DFT results

crystal & symmetry & theory & remark & energy of mixing from Sn2Si3Ge5 and Sn2Pb3Ge5 in the C2 structure [meV/atom] \\
\hline
Sn2Pb2SiGe5 & C2 & r²SCAN & doubtful: it includes the strain energy of another functional's geometry & 9.445 \\